First-principles data

We ran r2SCAN on cubic Be1 Co2 Si1 (#225) and found that its formation enthalpy is -0.49 eV per atom.
When tetragonal Fe2 Hf1 P1 (#139) is calculated with r2SCAN, the formation enthalpy is -0.14 eV per atom.
We ran PBE on monoclinic Ca2 Mo1 N3 (#12) and found that its formation enthalpy is -0.86 eV per atom.
We ran PBE on half-Heusler LiGaSi and found that its formation enthalpy is -0.20 eV per atom.
When orthorhombic Ir2 Ni3 Pt1 Ta2 (#38) is calculated with r2SCAN, the formation enthalpy is -0.54 eV per atom.
We ran r²SCANh on Ag3F8 (P21/c) and found that its formation enthalpy is -1.20 eV per atom.
We ran r2SCAN on rhombohedral Ag1 F3 Ni1 (#167) and found that its formation enthalpy is -1.83 eV per atom.
When K2AgCuF6 (I4/mmm) is calculated with r2SCAN, the formation enthalpy is -2.24 eV per atom.